Simulation summary

PBEsol on r²SCAN+rVV10 geometries run on unsupported (110) nanosheet comprising 6 cationic layers of t-HfO2 (P42/nmc), indices based on a 3.6 × 3.6 × 5.2 Å unit cell, -1.5% in-plane biaxial strain, no adsorbates (remark: not checked against measurements; it may have no barrier to the lower form; only metastable) finished: surface energy per unit area (mean of both faces, relative to the equally strained crystal) = 1.82 J m⁻², excess energy over the strain-free bulk monoclinic polymorph (P21/c) = 633.0 meV per cation, unsigned vacuum potential jump ΔV_vac between opposite faces = 0.00 eV